CaY₃Pt₄Cd₂ (C2, No. 5) by r2SCAN+SOC (remark: doubtful: it includes the strain energy of another functional's geometry) → energy of mixing from Ca2Pt2Cd and Y2Pt2Cd in the Immm structure -1.489 meV/atom